SrZrO3 (#63), (001) biaxial strain, ε = -0.75%
functional: PBEsol
longest Sr–neighbour distance in the first coordination sphere: 3.076 angstrom
out-of-plane strain ε⊥ for the (001) orientation: 0.616 %

BaSrZr2O6 (#38), -0.75% uniaxial deformation along [010]
functional: PBEsol
longest Sr–neighbour distance in the first coordination sphere: 3.214 angstrom
average strain perpendicular to the loading direction: 0.212 %

Ba2SrTi3O9 (#38)
functional: PBEsol
longest Sr–neighbour distance in the first coordination sphere: 2.883 angstrom

SrSnO3 (Imma), -3% biaxial strain in the (001) plane
functional: PBEsol
longest Sr–neighbour distance in the first coordination sphere: 2.561 angstrom
out-of-plane strain ε⊥ for the (001) orientation: 2.080 %